- La5Zn4Al (P4/mmm), (101) surface, 10.9 Å film: DFT (r2SCAN) DOS within ~0.2 eV of EF 0.880 states/eV per atom
- Mg3Cu2Zn2P4 (P-3m1), neutral Cu-on-Zn antisite, 33-atom cell, from the pure elements: MACE-MPA-0 (machine-learned potential) defect formation enthalpy ΔHf -0.1 eV